Computed values

Compound	Space group	System	Method	EA [eV]
ordered Cd0.4Hg0.4Zn0.2Te	I-4m2	(100)-oriented surface, 6.8 Å film	r2SCAN+D3(BJ)-ATM	3.91
gamma-PdCl2	P21/c	sheet, 2 layers	r2SCAN+rVV10	5.65
BaLa2SnO6	P2_1/c	(001)-oriented surface, 17.4 Å film	PBEsol	1.13
CsO3Br	R3m	(11-20)-oriented surface, 6.4 Å film	MS1	1.22
Ca2BiF	P4/nmm	(100) surface, 11.6 Å film	optB88-vdW	1.94
Mn2TiSe4	Cm	(010) surface, 5.2 Å film	HISS	5.32
GeTe2	-	(001) slab, about 12 Å thick	PBEsol	4.88
Ca2PF	Pmmn	(010)-oriented surface, 8.5 Å film	LAK	1.90
antifluorite Li2S	-	(110)-oriented surface, 10.1 Å film	PBEsol	2.04
PbHfO3	P2_1/m	(010)-oriented surface, 5.1 Å film	LAK	2.21
BaCu2P4	Fddd	(010)-oriented surface, 5.0 Å film	r2SCAN+SOC	3.51
H4NI	P4/nmm	sheet, 2 layers	HISS	2.28
InGaTe	P3m1	(11-20)-oriented surface, 4.2 Å film	LDA	4.00
CaBiO2Cl	P2_1/m	(001)-oriented surface, 14.9 Å film	PBEsol	1.05
BaCa3Pd	I4mm	(100)-oriented surface, 5.7 Å film	r2SCAN	2.38
Li2SeI6	R-3	sheet, 1 layer	LDA	4.72